Calculated properties

Within r2SCAN-D4//ωB97X-D3(BJ), the protonolysis reaction Ta(NH₂)Br₄(g) + NH₃(g) → Ta(NH₂)₂Br₃(g) + HBr(g) (remark: the same calculation in ωB97M-V missed its lab check on transition metals' reaction enthalpies) is found to have a molar reaction enthalpy ΔrH at T = 298 K of 44.8 kJ/mol.
Within r2SCAN, an O atom (bonded to 1 Ga and 3 Zn; 3.62 Å from the defect) at an O vacancy (charge +2; the missing O was bonded to 2 Ga and 1 Zn; nearest metals Ga at 2.1 Å, Zn at 2.6 Å, Zn at 3.0 Å, Ga at 3.3 Å and Zn at 3.4 Å) in Ga-Zn-O in the amorphous phase (Ga:Zn at. ratio 1:5) (remark: such values missed their lab check; a learned potential made the glass; the sign means little, as η is near 1) is found to have a C_Q(¹⁷O) of -2.96 MHz and a quadrupole asymmetry parameter η of 0.91.
the aqueous cleavage of the Si-Ge bond of SiH(GeH3)(OH)-GeH3 (a cluster model of SiGe) by water (helped by H3PO4) (3 further explicit waters, etchant at 1 mol/L, direct path with no adduct) was studied in ωB97M-V/C-PCM//B3LYP-D4 (remark: this method missed its lab check), where its reactant-complex free energy at 25 °C, referenced to the free reactants equals 18.8 kJ/mol, its TS1 Gibbs energy at 25 °C referenced to the separated reactants (silicon–oxygen bond formation, silicon–germanium bond cleavage and hydrogen transfer) equals 101.6 kJ/mol, its ΔG(separated reactants → intermediate) at 25 °C, with the bond cleaved and a new substituent on the central atom equals 87.1 kJ/mol, its ΔG(TS2, 2 H transfers) vs. separated reactants at 25 °C equals 87.6 kJ/mol and its free energy of the product complex with respect to the isolated reactants at 25 °C equals -52.6 kJ/mol.
An In atom (bonded to 5 O at 2.08 to 2.16 Å) in In-Zn-O in the amorphous phase (In:Zn at. ratio 2:1) (quenched sample no. 7, free of defects) was studied in r2SCAN (remark: such values missed their lab check, which had only other elements; a learned potential made the glass), where its C_Q(¹¹⁵In) equals -76 MHz and its quadrupole asymmetry parameter η equals 0.78.